Compound	Symmetry	System	Theory	Remark	Result
LaTiO$_3$	R$\bar{3}$c	nitrogen substituting for oxygen, 1 of 18 replaced	DFT (LDA)	-	density of states within about 0.4 eV of the Fermi level 0.406 states/eV per atom
Eu$_2$NiCuAl$_4$	Pm	-	DFT-HSE06	-	density of states within about 0.4 eV of the Fermi level 0.392 states/eV per atom; spin polarisation near the Fermi level 8.37 %; largest spin moment on one atom 6.958 μB
NbSiC$_2$	Pmn2$_1$	neutral niobium vacancy defect, periodic cell with 32 atoms	DFT-PBEsol	-	density of states within about 0.4 eV of the Fermi level 0.281 states/eV per atom
ZrCoSi$_2$	Immm	hafnium substituting for zirconium (14-fold site), 1 of 8 replaced	DFT-r2SCAN	-	density of states within about 0.4 eV of the Fermi level 0.342 states/eV per atom
HfNb$_7$Al$_2$C$_6$	P3m1	mercury substituting for aluminum (next to 6 Al and 6 Nb), doped with 12.5% mercury	WC	-	density of states within about 0.4 eV of the Fermi level 0.234 states/eV per atom
Ba$_2$ZnGa$_3$Al$_4$	C222	lithium substituting for gallium (5-fold site), 1 of 9 replaced	DFT-HSE06	-	density of states within about 0.4 eV of the Fermi level 0.289 states/eV per atom
Ir$_2$Si	Pnma	bismuth substituting for iridium (site 1 of 2), 1 of 16 replaced	DFT-HSE06	-	density of states within about 0.4 eV of the Fermi level 0.378 states/eV per atom
Nb2W3Si3C8	P3m1	Ga substituting for Si (site 1 of 3), 8.33% Ga	HISS+SOC	-	density of states within about 0.4 eV of the Fermi level 0.302 states/eV per atom
Sc$_2$TiNi$_9$	P4/mmm	neutral interstitial boron, periodic cell with 48 atoms	DFT-PBEsol	-	density of states within about 0.4 eV of the Fermi level 0.759 states/eV per atom
TiMo$_3$Se$_2$Te$_6$	P3m1	-	r2SCAN+rVV10	-	density of states within about 0.4 eV of the Fermi level 0.237 states/eV per atom
CrRh$_2$Pt$_3$	Cm	-	DFT (LDA)	-	density of states within about 0.4 eV of the Fermi level 1.347 states/eV per atom; largest spin moment on one atom 0.001 μB
AlB2-type ScB$_2$	-	selenium substituting for boron, 1 of 16 replaced	DFT-HSE06	-	density of states within about 0.4 eV of the Fermi level 0.206 states/eV per atom
Au$_5$Ag$_4$Zn$_4$	P$\bar{1}$	neutral gold self-interstitial, periodic cell with 26 atoms	r2SCAN+SOC	doubtful: the cell, or its vacuum, may be too small for this result	density of states within about 0.4 eV of the Fermi level 0.248 states/eV per atom
full-Heusler TiNi$_2$Sn	-	silicon substituting for tin, 1 of 8 replaced	DFT-PBEsol	-	density of states within about 0.4 eV of the Fermi level 0.647 states/eV per atom
Pt$_3$Si	C2/m	aluminum substituting for silicon, 1 of 8 replaced	DFT-HSE06	-	density of states within about 0.4 eV of the Fermi level 0.253 states/eV per atom
WPt$_8$	I4/mmm	silver substituting for platinum (next to 10 Pt and 2 W), 1 of 24 replaced	r2SCAN+SOC	-	density of states within about 0.4 eV of the Fermi level 0.724 states/eV per atom
Pt6Pd2Cu	P-6m2	Ga substituting for Pt (next to 3 Cu and 9 Pt), 4.17% Ga	MS-B86bl	doubtful	density of states within about 0.4 eV of the Fermi level 1.204 states/eV per atom
Ga5Al3N6P2	Cm	Ge substituting for P (next to 3 Al and 1 Ga), 1 in 4	DFT-r2SCAN	-	density of states within about 0.4 eV of the Fermi level 0.043 states/eV per atom
TaNb$_4$C$_5$	R$\bar{3}$m	neutral tantalum on the niobium site (site 1 of 2), periodic cell with 40 atoms	DFT-HSE06	-	density of states within about 0.4 eV of the Fermi level 0.295 states/eV per atom
Y$_8$Sb$_3$Te$_4$	C2/m	arsenic substituting for antimony (site 1 of 2), 1 of 6 replaced	DFT-PBEsol	-	density of states within about 0.4 eV of the Fermi level 0.463 states/eV per atom
Ru	R$\bar{3}$m	neutral monovacancy (site 1 of 2), periodic cell with 36 atoms	DFT-HSE06	-	density of states within about 0.4 eV of the Fermi level 0.672 states/eV per atom
NbIr$_2$Co	P4/mmm	-	vdW-DF-C09	-	density of states within about 0.4 eV of the Fermi level 0.661 states/eV per atom
Hf5ZrTi2N4	P1	neutral Hf vacancy (site 4 of 4), 36-atom cell	DFT-HSE06	-	density of states within about 0.4 eV of the Fermi level 0.377 states/eV per atom
LaPtSn	P31m	antimony substituting for tin, 1 of 9 replaced	DFT-HSE06	-	density of states within about 0.4 eV of the Fermi level 0.324 states/eV per atom
Sr2Cu4SnGe3	P-4m2	neutral Sr vacancy, 30-atom cell	DFT-r2SCAN	-	density of states within about 0.4 eV of the Fermi level 0.428 states/eV per atom
Nb$_4$AlC$_3$ MAX phase	-	tin substituting for aluminum, doped with 12.5% tin	HSE12s	-	density of states within about 0.4 eV of the Fermi level 0.272 states/eV per atom
V4MnMo3	Im-3m	-	rMS-RPBEl	-	density of states within about 0.4 eV of the Fermi level 0.687 states/eV per atom
Sn$_3$Ge$_2$Se$_{10}$	P$\bar{3}$m1	lead substituting for tin (site 2 of 2), 1 of 9 replaced	SCAN+rVV10	-	density of states within about 0.4 eV of the Fermi level 0.345 states/eV per atom
Y$_2$NiAl$_8$	P4/mmm	neutral aluminum self-interstitial, periodic cell with 33 atoms	DFT (LDA)	-	density of states within about 0.4 eV of the Fermi level 0.382 states/eV per atom
Sn$_5$Ge$_3$Si$_4$	Pm	gallium substituting for silicon (next to 2 Ge and 2 Si), 1 of 8 replaced	DFT-r2SCAN	-	density of states within about 0.4 eV of the Fermi level 0.131 states/eV per atom
Pd$_2$Si	Fm$\bar{3}$m	gallium substituting for silicon, 1 of 8 replaced	DFT-HSE06	-	density of states within about 0.4 eV of the Fermi level 0.363 states/eV per atom
ZrNi$_4$Ag	F$\bar{4}$3m	copper substituting for silver, 1 of 4 replaced	r2SCAN+rVV10+SOC	-	density of states within about 0.4 eV of the Fermi level 0.682 states/eV per atom